Crystal	Symmetry	Theory	Result
tetragonal K2Li2TiSe4	I-42m	r2SCAN+rVV10	computed band gap 2.52 eV
cubic La6Mg23Se	Fm-3m	r2SCAN meta-GGA	average Bader volume per La atom 29.6 Å3; average Bader volume per Mg atom 25.0 Å3; average Bader volume per Se atom 32.1 Å3
Sr2PtAu	P21/m	r2SCAN meta-GGA	σ_abs/V for a small spherical nanoparticle in water at λ = 400–700 nm 17 μm²/μm³; σ_abs/V for a small spherical nanoparticle in water at λ = 700–1350 nm 12 μm²/μm³
orthorhombic Ti2Zn2Sn	Cmmm	r2SCAN meta-GGA	computed energy gap including spin-orbit interaction 0.00 eV
orthorhombic Y4PdGa3	Pmm2	r2SCAN meta-GGA	saturation magnetisation μ_0M_s 0.020 T; P(EF) -3 %
monoclinic BaLa2F8	C2/m	r2SCAN meta-GGA	formation energy -4.33 eV atom⁻¹
hexagonal close-packed zirconium	-	r2SCAN meta-GGA	Re εr at 633 nm wavelength -4.5; Im(ε) at 633 nm 30
tetragonal NaBiCd2F8	I4/mmm	r2SCAN meta-GGA	number of 2p electrons per fluorine atom in filled states 5.7; F 2p-band center vs. VBM (occupied states) -2.54 eV
TaCoRuCu	Pmmm	r2SCAN meta-GGA	elastic constant C11 281 GPa; elastic constant C12 216 GPa; elastic constant C13 175 GPa; elastic constant C22 350 GPa; elastic constant C23 157 GPa; elastic constant C33 323 GPa
rhombohedral InSnSbSe	R3m	r2SCAN+rVV10	In 5s projected DOS at the Fermi level (states/eV per In atom) 0.008; In 5p projected DOS at the Fermi level (states/eV per In atom) 0.004; Sn 5s projected DOS at the Fermi level (states/eV per Sn atom) 0.052; Sn 5p projected DOS at the Fermi level (states/eV per Sn atom) 0.025; Sb 5s projected DOS at the Fermi level (states/eV per Sb atom) 0.004; Sb 5p projected DOS at the Fermi level (states/eV per Sb atom) 0.012
K2CuAs	Cmcm	r2SCAN+rVV10	ΔE_hull 0.0 meV per atom; cohesive energy per atom 2.70 eV atom⁻¹; ρ_calc 3.32 g cm⁻³
tetragonal Sr2CuO2(CO3)	I4/m	r2SCAN meta-GGA	energy offset ΔE to the next same-spin valence band 0.00 eV